Calculations on CsCaZrF7 (Cmcm) with DFT-r2SCAN yield a crystal density of 3.89 g/cm³, a decomposition energy ΔE_d (compound minus competing phases) of -8 meV per atom and a cohesion energy of 5.43 eV atom⁻¹.

With a study of an altermagnet's splitting in HSE06 (with r2SCAN+U's k-mesh correction), we obtain for Fe2ClF5 (C2) an average altermagnetic spin splitting (HSE06) of 0.071 eV.

With DFT-r2SCAN, we obtain for K2MnSiSe4 (I-42m) an enthalpy of formation of -1.08 eV atom⁻¹.

Calculations on NbFeCo2 (Fm-3m) with DFT-r2SCAN yield a highest magnetic moment on any atom of 3.26 μ_B, a spontaneous magnetization of 1.44 T, a magnitude of the spin polarisation P at the Fermi energy of 11 % and an energy of the lowest non-ferromagnetic order relative to the ferromagnetic state of 84 meV per magnetic atom.

With r2SCAN+U+rVV10, we obtain for vanadium dioxide fluoride (Cc) a total magnetic moment per atom of 0.00 Bohr magnetons per atom.

Calculations on MgIn2Se4 (P-42m) with an optimally tuned hybrid (PBE-based, with a spin-orbit correction) yield an offset of the lowest direct gap above the band gap, calculated with the optimally tuned hybrid of 0.00 eV.

Calculations on K2Cr3F9 (P1) with r2SCAN+U yield an enthalpy of formation of -2.93 eV atom⁻¹.

With DFT-r2SCAN, we obtain for CsPdSn (I-42m) a total magnetic moment per atom of 0.00 Bohr magnetons per atom.